DFT results

* amorphous In-Zn-O with In:Zn = 1:2, Zn atom (bonded to 4 O; 2.54 Å from the defect) at interstitial H (charge -1; as a hydroxyl; nearest metals Zn at 2.2 Å, Zn at 2.4 Å, Zn at 2.5 Å, In at 2.7 Å and In at 2.7 Å): r²SCAN (remark: not checked against measurements; a learned potential made the glass; metals trap two of the electrons, and in HSE06 such forms are almost never as stable as charge +1; includes a lasting rearrangement of the glass; without the cell's charged background, about 0.2 eV higher per unit of positive charge; with the core hole its sign may differ) Zn 1s BE shift (initial state only) vs. mean Zn BE of the defect-free film -0.08 eV, Zn 1s BE shift (initial state only, same atom, defective minus pristine) 0.10 eV
* amorphous Ga-Zn-O with Ga:Zn = 1:2, Zn atom (bonded to 4 O; 2.49 Å from the defect) at interstitial H (charge +1; as a hydroxyl; nearest metals Zn at 2.4 Å, Ga at 2.4 Å, Zn at 2.5 Å, Zn at 2.7 Å and Ga at 2.9 Å): r²SCAN (remark: not checked against measurements; a learned potential made the glass; without the cell's charged background, about 0.2 eV higher per unit of positive charge; with the core hole its sign may differ) Zn 1s BE shift (initial state only) vs. mean Zn BE of the defect-free film 0.36 eV, Zn 1s BE shift (initial state only, same atom, defective minus pristine) 0.30 eV
* amorphous indium gallium zinc oxide with an atomic ratio of In:Ga:Zn = 1:3:6, Zn atom (bonded to 4 O; 2.62 Å from the defect) at interstitial H (charge -1; as a hydroxyl; nearest metals Zn at 2.6 Å, Zn at 2.6 Å, Zn at 2.6 Å, Ga at 2.6 Å and Zn at 2.8 Å): r²SCAN (remark: not checked against measurements; a learned potential made the glass; it may ionize in a larger cell; metals trap two of the electrons, and in HSE06 such forms are almost never as stable as charge +1; includes a lasting rearrangement of the glass; without the cell's charged background, about 0.2 eV higher per unit of positive charge; with the core hole its sign may differ) Zn 1s BE shift (initial state only) vs. mean Zn BE of the defect-free film 0.42 eV, Zn 1s BE shift (initial state only, same atom, defective minus pristine) 0.12 eV
* amorphous indium gallium zinc oxide with an atomic ratio of In:Ga:Zn = 1:2:1, Zn atom (bonded to 4 O; 1.98 Å from the defect) at an O vacancy (charge +2; the missing O was bonded to 1 In and 2 Zn; nearest metals Zn at 2.0 Å, In at 2.0 Å, Zn at 2.1 Å, Ga at 3.5 Å and In at 3.7 Å): r²SCAN (remark: not checked against measurements; a learned potential made the glass; includes a lasting rearrangement of the glass; without the cell's charged background, about 0.2 eV higher per unit of positive charge; with the core hole its sign may differ) Zn 1s BE shift (initial state only) vs. mean Zn BE of the defect-free film 0.43 eV, Zn 1s BE shift (initial state only, same atom, defective minus pristine) 0.52 eV
* amorphous Ga-Zn-O with Ga:Zn = 1:1, Zn atom (bonded to 4 O; to 5 O without the defect; 1.83 Å from the defect) at an O vacancy (charge 0; the missing O was bonded to 1 Ga and 3 Zn; nearest metals Zn at 1.4 Å, Zn at 1.8 Å, Zn at 2.1 Å, Ga at 2.2 Å and Ga at 3.5 Å): r²SCAN (remark: not checked against measurements; a learned potential made the glass; with the core hole its sign may differ) Zn 1s BE shift (initial state only) vs. mean Zn BE of the defect-free film 0.35 eV, Zn 1s BE shift (initial state only, same atom, defective minus pristine) 0.65 eV
* amorphous Ga-Zn-O with Ga:Zn = 1:5, Zn atom (bonded to 4 O; 2.88 Å from the defect) at an O vacancy holding one H (charge -1; as H on metal; the missing O was bonded to 1 Ga and 2 Zn; nearest metals Ga at 1.5 Å, Zn at 1.5 Å, Zn at 1.9 Å, Zn at 3.1 Å and Zn at 3.2 Å): r²SCAN (remark: not checked against measurements; a learned potential made the glass; it may ionize in a larger cell; metals trap two of the electrons, and in HSE06 such forms are almost never as stable as charge +1; without the cell's charged background, about 0.2 eV higher per unit of positive charge; with the core hole its sign may differ) Zn 1s BE shift (initial state only) vs. mean Zn BE of the defect-free film 0.15 eV, Zn 1s BE shift (initial state only, same atom, defective minus pristine) 0.02 eV
* amorphous indium gallium zinc oxide with an atomic ratio of In:Ga:Zn = 5:1:6, Zn atom (bonded to 4 O; 2.88 Å from the defect) at interstitial H (charge +1; as a hydroxyl; nearest metals Ga at 2.4 Å, In at 2.6 Å, Zn at 2.9 Å, In at 3.1 Å and In at 3.2 Å): r²SCAN (remark: not checked against measurements; a learned potential made the glass; without the cell's charged background, about 0.2 eV higher per unit of positive charge; with the core hole its sign may differ) Zn 1s BE shift (initial state only) vs. mean Zn BE of the defect-free film 0.00 eV, Zn 1s BE shift (initial state only, same atom, defective minus pristine) -0.11 eV
* amorphous indium gallium zinc oxide with an atomic ratio of In:Ga:Zn = 2:1:3, Zn atom (bonded to 4 O; 3.49 Å from the defect) at an O vacancy (charge 0; the missing O was bonded to 3 In and 1 Zn; nearest metals Zn at 1.9 Å, In at 1.9 Å, In at 2.1 Å, In at 2.3 Å and Ga at 3.3 Å): r²SCAN (remark: not checked against measurements; a learned potential made the glass; with the core hole its sign may differ) Zn 1s BE shift (initial state only) vs. mean Zn BE of the defect-free film 0.19 eV, Zn 1s BE shift (initial state only, same atom, defective minus pristine) 0.04 eV
* amorphous Ga-Zn-O with Ga:Zn = 2:1, Zn atom (bonded to 4 O; 4.00 Å from the defect) at an O vacancy with one H 2.3 Å away (charge -1; as H on metal; the missing O was bonded to 2 Ga and 1 Zn; the metals nearest to the vacant site are Zn at 1.2 Å, Ga at 1.7 Å, Ga at 2.5 Å, Ga at 3.0 Å and Ga at 3.1 Å): r²SCAN (remark: not checked against measurements; a learned potential made the glass; metals trap two of the electrons; without the cell's charged background, about 0.2 eV higher per unit of positive charge; with the core hole its sign may differ) Zn 1s BE shift (initial state only) vs. mean Zn BE of the defect-free film 0.53 eV, Zn 1s BE shift (initial state only, same atom, defective minus pristine) 0.10 eV
* amorphous In-Zn-O with In:Zn = 1:3, Zn atom (bonded to 4 O; 1.95 Å from the defect) at an O vacancy (charge +2; the missing O was bonded to 4 Zn; nearest metals Zn at 1.9 Å, Zn at 2.1 Å, Zn at 2.4 Å, Zn at 2.9 Å and Zn at 2.9 Å): r²SCAN (remark: not checked against measurements; a learned potential made the glass; without the cell's charged background, about 0.2 eV higher per unit of positive charge; with the core hole its sign may differ) Zn 1s BE shift (initial state only) vs. mean Zn BE of the defect-free film -0.11 eV, Zn 1s BE shift (initial state only, same atom, defective minus pristine) -0.04 eV
* amorphous In-Zn oxide (In:Zn = 1:1), Zn atom (bonded to 4 O; 2.85 Å from the defect) at interstitial H (charge +1; as a hydroxyl; nearest metals In at 2.6 Å, In at 2.6 Å, In at 2.8 Å, Zn at 2.9 Å and Zn at 3.1 Å): r²SCAN (remark: not checked against measurements; a learned potential made the glass; without the cell's charged background, about 0.2 eV higher per unit of positive charge; with the core hole its sign may differ) Zn 1s BE shift (initial state only) vs. mean Zn BE of the defect-free film -0.05 eV, Zn 1s BE shift (initial state only, same atom, defective minus pristine) -0.23 eV
* amorphous InGaZnO4 (cooled at 3 K/ps), Zn atom (bonded to 5 O; 3.99 Å from the defect) at an O vacancy (charge +2; the missing O was bonded to 2 Ga and 2 Zn; nearest metals Ga at 2.1 Å, Zn at 2.2 Å, Zn at 2.3 Å, Ga at 2.4 Å and In at 3.4 Å): r²SCAN (remark: not checked against measurements; a learned potential made the glass; without the cell's charged background, about 0.2 eV higher per unit of positive charge; with the core hole its sign may differ) Zn 1s BE shift (initial state only) vs. mean Zn BE of the defect-free film 0.13 eV, Zn 1s BE shift (initial state only, same atom, defective minus pristine) 0.28 eV